First-principles data

crystal; symmetry; system; lab value; functional; remark; result
cubic perovskite potassium niobium oxide; -; -; highest zone-centre phonon 826 cm⁻¹ (cubic, 710 K, LO3 mode, IR reflectance); PET-OMat-S (machine-learned potential); without LO-TO splitting; highest optical phonon frequency at Γ 462 cm-1
Ti₄ZrN₅; I4/mmm, tetragonal; -; -; PBE; -; DOS near EF (about ±0.2 eV) 0.429 states/eV per atom
Cd₂Hg₂O₃S; P4/mmm, tetragonal; -; -; PBE; -; DOS near EF (about ±0.2 eV) 0.144 states/eV per atom
InAlN2; R3m; -1.6% uniaxial strain along [0001]; -; PBE+D3; -; average electron effective mass 0.13 mₑ